According to DFT-PBEsol, MgZnCl4 [Pc, #7] (remark: doubtful) has a hole eff. mass (directional harmonic avg.) of 1.565 m₀.
According to DFT-r2SCAN, a 2D form of W2MoTeS3Se2 (remark: doubtful) has a hole eff. mass (directional harmonic avg.) of 0.504 m₀.
According to PBEsol+D3(BJ), Al3In2As3Sb2 [Cm, #8] has a hole eff. mass (directional harmonic avg.) of 0.136 m₀ and an E_mix (ref. In5As3Sb2 and Al5As3Sb2, both Cm) of 11.31 meV/atom.
At the DFT-r2SCAN level, In3AlS6 [R3] shows a hole eff. mass (directional harmonic avg.) of 0.710 m₀.
According to DFT-PBEsol, a 2D form of Ga8Se5S3 (remark: doubtful) has a hole eff. mass (directional harmonic avg.) of 3.577 m₀.
At the GLLB-SC level, a 2D form of WMoS2Se2 [Cm, #8] (2 layers) shows a hole eff. mass (directional harmonic avg.) of 1.119 m₀.
At the DFT-PBEsol level, Cs4HfZrI8Br4 [C2/m] (remark: doubtful) shows a hole eff. mass (directional harmonic avg.) of 0.755 m₀.
At the DFT-PBE level, In2AlGaS6 [R3, #146] shows a hole eff. mass (directional harmonic avg.) of 0.670 m₀ and an E_mix (ref. InGaS3 and InAlS3, both R3c) of 1.124 meV/atom.
At the MS2 level, a 2D form of Cd2I3Cl [R-3m, #166] (2 layers) (remark: doubtful) shows a hole eff. mass (directional harmonic avg.) of 0.622 m₀.
At the DFT (LDA) level, MgP2O6 [C2/m, #12] shows a hole eff. mass (directional harmonic avg.) of 1.927 m₀, a G_H of 52.46 GPa, a Hill Young's modulus E_H of 121.2 GPa, an ω_max(Γ) of the simulation cell of 1242 1/cm, a Poisson's ratio (Voigt–Reuss–Hill average) of 0.155 and a longitudinal wave velocity of the polycrystalline aggregate of 6.410 km s⁻¹.
At the DFT-PBE level, CaMg2AsN [C2/m, #12] shows a hole eff. mass (directional harmonic avg.) of 0.319 m₀, a G_H of 24.89 GPa, a Hill Young's modulus E_H of 63.48 GPa, an ω_max(Γ) of the simulation cell of 551.6 1/cm, a Poisson's ratio (Voigt–Reuss–Hill average) of 0.275 and a longitudinal wave velocity of the polycrystalline aggregate of 5.432 km s⁻¹.
At the DFT-PBEsol level, Sc2AlInN4 [Pmm2] (remark: doubtful) shows a hole eff. mass (directional harmonic avg.) of 0.583 m₀.
At the PBE+D3(BJ) level, a sheet of Janus SnSSe [P3m1] (4 layers) shows a hole eff. mass (directional harmonic avg.) of 0.427 m₀.
At the PBE+D3(BJ) level, a sheet of In3GaTe2Se2 [Cm] (1 layer) shows a hole eff. mass (directional harmonic avg.) of 0.268 m₀.
According to DFT-r2SCAN, ScTaO4 [Cmc21, #36] (remark: doubtful) has a hole eff. mass (directional harmonic avg.) of 1.692 m₀.
According to DFT-r2SCAN, LaY5Al2O12 [Cm, #8] (remark: doubtful) has a hole eff. mass (directional harmonic avg.) of 1.978 m₀.
At the DFT-r2SCAN level, HfTiZr2O8 [P1, #1] (remark: doubtful) shows a hole eff. mass (directional harmonic avg.) of 2.551 m₀.
At the DFT-r2SCAN level, In4P3As [Cm, #8] shows a hole eff. mass (directional harmonic avg.) of 0.163 m₀.
At the DFT-PBE level, HgMg5S4Se2 [Cm, #8] shows a hole eff. mass (directional harmonic avg.) of 0.575 m₀.
At the PBE+D3(BJ) level, a sheet of BiSbSeTe2 [P21/m] (1 layer) (remark: doubtful) shows a hole eff. mass (directional harmonic avg.) of 0.803 m₀.
According to PBE+D3(BJ), a 2D form of beta-PbO (3 layers) (remark: doubtful) has a hole eff. mass (directional harmonic avg.) of 1.702 m₀.
At the r2SCAN+rVV10 level, Mo2S3Se [P21/m, #11] shows a hole eff. mass (directional harmonic avg.) of 0.817 m₀.
At the mBJ level, Mg6ZnCdS8 [P-1, #2] (remark: doubtful) shows a hole eff. mass (directional harmonic avg.) of 0.833 m₀.
At the r2SCAN+D3(BJ) level, In4TeSeS2 [Pm] shows a hole eff. mass (directional harmonic avg.) of 0.297 m₀.